{"formula": "cesium bromide", "sg": "P63/mmc, No. 194", "case": "input structure in space group P63/mmc", "xc": "r2SCAN", "bulk modulus K [GPa]": 12, "experimental value": "CsBr (Pm-3m): bulk modulus 15.8 GPa (single crystal, 286 K, from single-crystal elastic constants)"}
{"formula": "RuAsO4", "sg": "I41md, No. 109", "xc": "r2SCAN", "bulk modulus K [GPa]": 229}
{"formula": "BaCaBi2O4I2", "sg": "Amm2", "xc": "PBEsol", "bulk modulus K [GPa]": 41}
{"formula": "Cd4Hg2S3Se3", "sg": "Cm, No. 8", "xc": "PET-OMAD-S (machine-learned potential)", "bulk modulus K [GPa]": 54}
{"formula": "HfGeN2O", "sg": "I4mm, No. 107", "xc": "PBEsol", "bulk modulus K [GPa]": 149}
{"formula": "BaPtGa3", "sg": "I4mm, No. 107", "xc": "PET-OMAD-S (machine-learned potential)", "bulk modulus K [GPa]": 67}
{"formula": "TaNb", "sg": "Fd-3m, No. 227", "xc": "rev-vdW-DF2", "bulk modulus K [GPa]": 192}
{"formula": "SrInZn2Ga", "sg": "Imm2, No. 44", "xc": "PET-OMAD-S (machine-learned potential)", "bulk modulus K [GPa]": 52}